Simulation summary

r2SCAN gives BiTeF (space group P6$_{3}$mc) (ε$_{biax}$ = +2% in the (0001) plane) a calculated E$_{g}$ of 1.32 eV.

PBEsol predicts that Y3ScAg4 (space group Im-3m) has a polycrystalline longitudinal elastic wave velocity v$_{l}$ of 4.102 km s⁻¹, a S-wave velocity of the polycrystalline material of 2.045 km s⁻¹ and a Debye temperature from elastic wave velocities of 243.5 K.

HSE06 predicts that MnCrAl (space group P4/nmm) has an enthalpy of formation of 0.79 eV per atom.

r2SCAN+D4 predicts that Al$_{2}$Te$_{3}$Se$_{2}$ (space group Cm) has a ⟨ε$_{∞}$⟩ of 10.51 and an orientationally averaged refractive index in the long-wavelength limit of 3.241.

PBEsol gives SrCaNb$_{2}$N$_{2}$O$_{4}$ (space group I4mm) (remark: doubtful) a m$_{h}$* (harmonic average over directions) of 0.592 mₑ.

LDA gives Ti$_{3}$Te (space group Pm$\bar{3}$m) an enthalpy of formation of -0.37 eV per atom.

PBEsol gives strontium metasilicate (SrSiO$_{3}$) (space group Pm$\bar{3}$m) ([110] axis strained uniaxially by +3%) a calculated E$_{g}$ of 2.65 eV.

PBEsol predicts that TaVCN (space group P6$_{3}$mc) has a lowest optical-branch frequency at the BZ center (negative for an imaginary mode) of 86.38 cm^-1, a phonon contribution to the basal-plane electrical resistivity at 300 K of 31.23 uOhm cm, an e-ph resistivity at 300 K (I ∥ c) of 48.18 uOhm cm, a λ$_{e}$-ph of 0.683 and a mean free path l$_{e}$ of conduction electrons at 300 K of 3.054 nm.

r2SCAN gives K5AuO2S (space group P4/mmm) an enthalpy of formation of -1.20 eV per atom.

MACE-MPA-0 (machine-learned potential) predicts that Mg$_{2}$Pb$_{3}$S$_{5}$ (space group R$\bar{3}$m) ([1$\bar{1}$00] axis strained uniaxially by +2%) has an E(ε) − E(0) of 1.526 meV atom⁻¹ and a σ (uniaxial, tension positive) of 1.050 GPa.

r2SCAN+rVV10 predicts that K$_{2}$SnSeTe (space group P2$_{1}$/m) has a m$_{h}$* (harmonic average over directions) of 0.418 mₑ.

r2SCAN gives In$_{4}$AlAs$_{3}$Sb$_{2}$ (space group R3m) (remark: without LO-TO splitting) a highest Γ-point phonon frequency of 318 cm^-1.